Computed values

gaseous InH2Br, name: bromodihydridoindium / binary-encounter-Bethe (BEB) theory on G0W0 levels//ωB97X-D3(BJ) (remark: not checked against measurements) / electron energy E_max at peak ionization cross section 64 eV
amorphous Ga-Zn mixed oxide with a molar Ga-to-Zn ratio of 2:1, O atom (bonded to 3 Ga; 2.37 Å from the defect) at an O vacancy with one H 2.3 Å away (charge -1; as H on metal; the missing O was bonded to 2 Ga and 1 Zn; the metals nearest to the vacant site are Zn at 1.2 Å, Ga at 1.7 Å, Ga at 2.5 Å, Ga at 3.0 Å and Ga at 3.1 Å) / r2SCAN meta-GGA (remark: such values missed their lab check; a learned potential made the glass; metals trap two of the electrons) / ¹⁷O quadrupole coupling C_Q (eQV_zz/h) 6.13 MHz / η (EFG) 0.48